When Fe on N's site in HfN (Fm-3m) (rich limits set by the pure elements or spontaneous vacancies, ignoring other compounds) is calculated with r²SCAN (remark: not checked against measurements), the solution energy of Fe under Hf-rich conditions, relative to bulk Fe is 3.13 eV and the solution energy of Fe under N-rich conditions, relative to bulk Fe is 4.01 eV.